Calculated properties

compound; system; theory; remark; ΔE_seg (L9 → L1, surface layer), <0 favourable [eV]; segregation energy from the ninth to the second atomic layer, negative if favourable [eV]; energy change on moving the atom from the ninth to the third layer, between dimer rows [eV]; ΔE(9→3) under a dimer row, negative when favorable [eV]; E_seg, 9th → 4th layer, between dimer rows (negative if favorable) [eV]; E_seg(9→4), site below a dimer row, negative = favourable [eV]
clean Si(001)-2×1, strained by +1.5% in its plane; neutral Ge atom on Si's site, 2.44 nm² cell; HSE06-D3(BJ)//r2SCAN+rVV10; r2SCAN+rVV10 missed its lab check; -0.31; -0.02; -0.05; 0.06; -0.04; 0.03